Computed values

formula; system; method; QTAIM charge of the Ru atom with the defect in the +2 charge state [e]; QTAIM charge of the Ru atom with the defect in the +1 charge state [e]; QTAIM charge of the Ru atom with the defect in the 0 charge state [e]; QTAIM charge of the Ru atom with the defect in the -1 charge state [e]; QTAIM charge of the Ru atom with the defect in the -2 charge state [e]
cubic BN; interstitial Ru; r²SCAN; 0.58; 0.62; 0.64; 0.04; -0.13